1. Sr15LaAcHf15O48 (space group P1), compare: mixture: RPBE against the same mixture relaxed again RPBE energy relative to the mixture of competing phases 14 meV/atom
2. Pt$_3$Sn$_2$ (space group Cmcm), compare: mixture: RPBE against the same mixture relaxed again RPBE energy relative to the mixture of competing phases 27 meV/atom